Simulation summary

- InTe (space group P6$_{3}$/mmc), -3.6% biaxial strain in the (0001) plane: PBE+D3(BJ) energy difference ΔE with respect to the unstrained lattice 19.77 meV per atom, mean in-plane stress (negative in compression) -2.557 GPa